Computed values

We ran PBEsol ΔSCF on r2SCAN geometries on Ga<sub>Si</sub>–H<sub>i</sub> in alpha-quartz silicon(IV) oxide [P3<sub>2</sub>21] (charge 0, atom: O with 1 H at 0.98 Å, 1 Si at 1.68 Å and 1 Ga at 1.99 Å, 1.0 Å from the defect) (remark: such values missed their lab check) and found that its O 1s core-level shift relative to the perfect crystal is 1.65 eV.
When the mean line of the regular O atoms inside the amorphous SiO2 on the channel's lower face in a stack of HfO2/SiO2 on Si(001) (model 2) is calculated with PBEsol ΔSCF on HSE06 geometries (remark: one small model of the interface; includes this model's interface dipole), the O 1s XPS chemical shift referenced to the mean line in the interior of the amorphous SiO<sub>2</sub> above the channel is -0.34 eV.
When an O atom (neighbours In at 2.09 Å (which has 4 O), In at 2.15 Å (6 O), In at 2.16 Å (3 O); 2.3 Å from the defect) at an O vacancy (charge 0; the missing O was bonded to 2 In and 2 Zn; nearest metals In at 1.7 Å, Zn at 2.2 Å, In at 2.4 Å, Zn at 2.6 Å and Zn at 3.3 Å) in amorphous InZnO_x (In/Zn = 2/1) is calculated with HSE06 ΔSCF on r2SCAN geometries (remark: not checked against measurements; a learned potential made the glass), the O 1s core-level binding energy shift relative to the O average in the defect-free film is -0.12 eV.
We ran r2SCAN ΔSCF on the point defect Al<sub>Hf</sub> in m-hafnium(IV) oxide (charge -1, atom: O with 1 Al at 2.07 Å and 3 Hf at 2.13 to 2.27 Å, 2.1 Å from the defect) (remark: such values missed their lab check) and found that its oxygen 1s core-electron binding energy minus its value at the same site in the defect-free lattice is -0.49 eV, its O 1s XPS chemical shift vs. the mean of all oxygen sites in the defect-free crystal is -0.25 eV, its O 1s initial-state CLS vs. the equivalent site in defect-free bulk is -0.52 eV and its final-state contribution to the O 1s core-level shift relative to the same site in the perfect crystal is 0.03 eV.
We ran HSE06 ΔSCF on an O atom (bonded to 1 Si at 1.63 Å, 1 Al at 2.03 Å and 1 Ga at 2.03 Å; bonded to the added Si; 0.9 Å into the amorphous InGaZnO4 from the interface) at Si on Ga's site with added H (charge +2; 2.2 Å into the amorphous InGaZnO4 from the interface) in a stack of a-Al<sub>2</sub>O<sub>3</sub> on a-InGaZnO<sub>4</sub> (remark: atoms' shifts narrowly missed their lab check; one small model of the interface; includes a wider rearrangement of the stack) and found that its O 1s core-level shift with respect to the mean binding energy in the interior of a-InGaZnO<sub>4</sub> without the defect is 1.38 eV.
We ran PBEsol ΔSCF on HSE06 geometries on an O atom (bonded to 1 H at 1.00 Å and 2 Si at 1.75 to 1.78 Å; bonded to the added H; 0.9 Å into the amorphous SiO2 from the interface at the Si face (0001) of 4H-SiC) at a regular C-C bond with added H (charge +1; 0.2 Å into the 4H-SiC from the interface at the Si face (0001) of 4H-SiC) in a stack of model 4 of SiO<sub>2</sub> on polar 4H-SiC surfaces (remark: atoms' shifts narrowly missed their lab check; one small model of the interface; the passivant doesn't stay bonded at the defect) and found that its O 1s BE shift vs. the same atom without the defect is 2.98 eV, its O 1s chemical shift due to initial-state effects, relative to the same atom in the defect-free system is 2.82 eV and its final-state contribution to the O 1s core-level shift relative to the same atom without the defect is 0.16 eV.
We ran HSE06 ΔSCF on r2SCAN geometries on an O atom (neighbours Zn at 1.84 Å (which has 4 O), Zn at 1.96 Å (4 O), Zn at 2.00 Å (5 O), In at 2.54 Å (5 O)) in amorphous InZnO_x (In/Zn = 1/5) (defect-free, quenched sample 2) (remark: not checked against measurements; a learned potential made the glass) and found that its O 1s core-level binding energy shift relative to the O average in the defect-free film is -0.29 eV.
When an O atom (in MoO2; bonded to Mo, and to Ti of the surface; one of 2 alike) of the adsorbed product of the step MoO2Cl* → MoO2* + Cl* (earlier: MoO2Cl2 dissociates at its bond to Cl) on bare TiN(100) (coverage 0.86 per nm²) is calculated with PBEsol ΔSCF on r2SCAN+rVV10 geometries (remark: not checked against measurements; the product may have lower forms), the ΔE<sub>B</sub>(O 1s) relative to Mo-bonded O in MoO<sub>2</sub>Cl<sub>2</sub> gas with the surface's pre-adsorption work function added is -5.69 eV.
When an O atom (in C3H7O; bonded to C, and to Al of the surface) of reacted iPrOH (split into C3H7O (on Al) and H (on N)) on bare AlN(10-10) surface (coverage 1.08 per nm²) is calculated with r2SCAN ΔSCF on r2SCAN+rVV10 geometries (remark: not checked against measurements; other products may be lower), the core-level O 1s binding-energy shift (relative to O bonded to H and C in gaseous iPrOH) is -3.07 eV, the initial-state part of the O 1s shift (relative to O bonded to H and C in gaseous iPrOH) is -1.02 eV and the final-state (screening) part of the O 1s shift (relative to O bonded to H and C in gaseous iPrOH) is -2.05 eV.
When an O atom (of a hydroxyl; neighbours Zn at 2.04 Å (which has 4 O), In at 2.13 Å (5 O), Zn at 2.36 Å (5 O); H at 0.971 Å; 0.97 Å from the defect) at interstitial H (charge +1; as a hydroxyl; nearest metals Zn at 2.4 Å, Zn at 2.5 Å, In at 2.6 Å, Zn at 2.7 Å and Zn at 3.0 Å) in a-In–Ga–Zn–O with cation ratio In:Ga:Zn = 1:3:2 is calculated with LAK ΔSCF on r2SCAN geometries (remark: a learned potential made the glass; without the cell's charged background, about 0.2 eV higher per unit of positive charge), the O 1s core-level binding energy shift relative to the O average in the defect-free film is 1.37 eV.
When an O atom (neighbours Ga at 1.89 Å (which has 4 O), In at 2.05 Å (4 O), In at 2.10 Å (5 O); 2.53 Å from the defect) at an O vacancy (charge +2; the missing O was bonded to 3 In and 1 Ga; nearest metals In at 2.2 Å, Ga at 2.3 Å, In at 2.5 Å, In at 2.6 Å and Ga at 3.8 Å) in amorphous InGaO_x (In/Ga = 1/1) is calculated with HSE06 ΔSCF on r2SCAN geometries (remark: not checked against measurements; a learned potential made the glass; without the cell's charged background, about 0.2 eV higher per unit of positive charge), the O 1s core-level binding energy shift relative to the O average in the defect-free film is 0.98 eV.
We ran LAK ΔSCF on r2SCAN geometries on an O atom (neighbours In at 2.07 Å (which has 5 O), In at 2.17 Å (6 O), In at 2.24 Å (6 O); 2.66 Å from the defect) at an O vacancy (charge +2; the missing O was bonded to 4 In; nearest metals In at 2.1 Å, In at 2.2 Å, In at 2.3 Å, In at 2.7 Å and In at 3.5 Å) in amorphous form of In<sub>2</sub>O<sub>3</sub> (remark: not checked against measurements; a learned potential made the glass; the structure isn't a minimum in HSE06; includes a lasting rearrangement of the glass; without the cell's charged background, about 0.2 eV higher per unit of positive charge) and found that its O 1s core-level binding energy shift relative to the O average in the defect-free film is 0.15 eV.